First-principles data

crystal & space group & system & functional & remark & result & observed \\
\hline
monoclinic Sc2HfSiO7 & Cm, #8 & - & r2SCAN+D3(BJ)-ATM & - & static εr 11 & - \\
Nb2MoReSe8 & Pmm2 & - & rVV10 & - & density of electronic states g(E) within roughly 0.4 eV on either side of the Fermi level 0.548 states/eV per atom & - \\
hexagonal HgP2 & P63/mmc, #194 & substitutional Ag impurity at the Hg site (Ag_Hg), dopant: Ag, 25% & r²SCAN & - & average bond length at the dopant site (12 nearest neighbors) 3.046 Å; relative change in mean atomic volume -7.844 % & - \\
monoclinic AuCuSeS3 & P21/m, #11 & - & PET-MAD-S 1.6 (machine-learned potential) & - & bulk modulus B 40 GPa & - \\
W2Mo7Pt3 & Pm & neutral Pt-on-Mo antisite (site 1 of 4), 24-atom cell, from the pure elements & r²SCAN & doubtful: it includes the strain energy of another functional's geometry & formation enthalpy -0.8 eV & - \\
trigonal Ni7Au2 & P-31m, #162 & substitutional Fe impurity at the Ni site (Fe_Ni) (next to 6 Au and 6 Ni), on 1 of 21 sublattice sites & PET-OMat-S (machine-learned potential) & - & substitutional energy -0.1 eV & - \\
monoclinic Sr2Ru2As2N & C2/m, #12 & - & GGA-PBEsol & - & density of electronic states g(E) within roughly 0.4 eV on either side of the Fermi level 0.489 states/eV per atom & - \\
trigonal Ta5Mo(10-10) surface & P-3m1, #164 & t_film = 8.0 Å & r²SCAN & - & surface energy per unit area 3.1 J m⁻² & - \\
VPtSe4 & C2/m & sheet, 1 layer & BEEF-vdW & doubtful: it includes the strain energy of another functional's geometry & ΔHf -0.4 eV atom⁻¹ & - \\
Hf2As & I4/mmm & - & GGA-PBEsol & - & density of electronic states g(E) within roughly 0.4 eV on either side of the Fermi level 0.543 states/eV per atom & - \\
rhombohedral Pd3AuSb8 & R-3, #148 & substitutional In impurity at the Sb site (In_Sb) (next to 1 Au, 2 Pd and 1 Sb), on 1 of 16 sublattice sites & r²SCAN & - & density of electronic states g(E) within roughly 0.4 eV on either side of the Fermi level 0.347 states/eV per atom & - \\
V4Pt & R-3m & - & r²SCAN & - & density of electronic states g(E) within roughly 0.2 eV on either side of the Fermi level 0.951 states/eV per atom & - \\
orthorhombic SrPd12 & Immm, #71 & - & optB88-vdW & - & density of electronic states g(E) within roughly 0.4 eV on either side of the Fermi level 1.383 states/eV per atom & - \\
hexagonal LiBaP(11-20) surface & P63/mmc, #194 & t_film = 4.5 Å & HSE & - & valence band maximum below the vacuum level 2.2 eV & - \\
hexagonal PbSe (lead selenide) & P63/mmc, #194 & - & MACE-MPA-0 (machine-learned potential) & - & Hill-averaged shear modulus GH 18.63 GPa; isotropic Young's modulus in the Voigt–Reuss–Hill (VRH) scheme 48.91 GPa; C11 59.29 GPa; C12 30.68 GPa; C13 32.99 GPa; C33 85.44 GPa & PbSe (Fm-3m): shear modulus = 25.4 GPa, Young's modulus = 64.3 GPa (polycrystal, resonant ultrasound spectroscopy) \\
tetragonal Sc4Zr(110) surface & I4/m, #87 & t_film = 10.1 Å & GGA-PBEsol & - & surface energy per unit area 1.4 J m⁻² & - \\
tetragonal BaIrSbF & P4/nmm, #129 & - & r²SCAN & - & calculated energy gap 0.0 eV & - \\
tetragonal ordered Hf0.5Ti1.5Pd & P4mm, #99 & neutral Hf-on-Ti antisite defect (Hf_Ti) (site 1 of 3), 24-atom cell, μi = μi(pure element) & PET-MAD-S 1.6 (machine-learned potential) & - & formation enthalpy 0.1 eV & - \\
orthorhombic HfTa5W6(001) surface & Immm, #71 & t_film = 13.7 Å & DFT-LDA & - & density of electronic states g(E) within roughly 0.2 eV on either side of the Fermi level 0.932 states/eV per atom & - \\
CaIrO3-type NaCoF3(110) surface & - & t_film = 5.7 Å & GGA-PBEsol & - & valence band maximum below the vacuum level 4.2 eV & - \\
monoclinic In5Ga2Sn4 & C2/m, #12 & neutral missing Sn atom (V_Sn) (8-fold site), simulation box of 33 atoms & HSE & - & density of electronic states g(E) within roughly 0.4 eV on either side of the Fermi level 0.414 states/eV per atom & - \\
tetragonal BaMg2InGa & I4mm, #107 & neutral interstitial C atom (C_i), simulation box of 25 atoms & HSEsol & - & density of electronic states g(E) within roughly 0.4 eV on either side of the Fermi level 0.414 states/eV per atom & - \\
tetragonal CeTiGe(100) surface & P4/nmm, #129 & t_film = 4.0 Å & r²SCAN & doubtful: the cell isn't fully relaxed & net magnetization 0.9 μB per atom & - \\
monoclinic Bi2Sb2S3Te3 & Pm, #6 & - & PET-OMat-S+D3(BJ) (machine-learned potential) & - & lowest optical-branch frequency at the BZ center (negative for an imaginary mode) 37.95 cm⁻¹ & - \\
orthorhombic LaFeSi2(001) surface & Cmcm, #63 & t_film = 6.0 Å & HSE & doubtful & work function 3.4 eV & - \\
B2 iron monoaluminide & - & substitutional Ru impurity at the Fe site (Ru_Fe), on 1 of 16 sublattice sites & DFT-LDA & - & density of electronic states g(E) within roughly 0.4 eV on either side of the Fermi level 1.252 states/eV per atom; spin polarisation near the Fermi level -53.23 %; M_tot per cell 10.62 Bohr magnetons; largest local spin magnetic moment μ_spin 0.821 Bohr magnetons & - \\
monoclinic Ta9Nb2 & C2/m, #12 & - & PET-OMAD-S (machine-learned potential) & - & Hill-averaged shear modulus GH 23.47 GPa; isotropic Young's modulus in the Voigt–Reuss–Hill (VRH) scheme 67.31 GPa; ν_VRH 0.434; polycrystalline longitudinal elastic wave velocity vl 3.607 km/s; polycrystalline shear wave velocity 1.230 km/s; θD^el 159.9 K & - \\
hexagonal Au3Cu3Ga(0001) surface & P63/m, #176 & t_film = 6.7 Å & r²SCAN & - & calculated energy gap 0.0 eV & - \\
wurtz-stannite AgCd2GaS4 & - & substitutional Ni impurity at the Ga site (Ni_Ga), on 1 of 4 sublattice sites & GGA-PBEsol & - & M_tot per cell 2.996 Bohr magnetons; largest local spin magnetic moment μ_spin 1.322 Bohr magnetons & - \\
tetragonal Y4RuNi3(110) surface & P4/mmm, #123 & t_film = 4.7 Å & r2SCAN+rVV10 & - & density of electronic states g(E) within roughly 0.2 eV on either side of the Fermi level 0.818 states/eV per atom & - \\
NbMoS2Se2 & - & substitutional As impurity at the S site (As_S) (next to 1 Mo and 2 Nb) in a sheet, on 1 of 12 sublattice sites & HSEsol & - & density of electronic states g(E) within roughly 0.4 eV on either side of the Fermi level 0.310 states/eV per atom & - \\
Ti6NbBi & Amm2 & - & r²SCAN & - & θD^el 304.5 K & - \\